Calculated properties

Task: estimate the r²SCAN result for As substituting for Si at the Σ9 (221)[1-10] symmetric tilt grain boundary in fluorite CoSi2 (one solute atom per 1.27 nm²) (remark: not checked against measurements).
Answer: solute segregation energy to the energetically preferred site from a substitutional site in bulk CoSi2 (negative if bound) -0.29 eV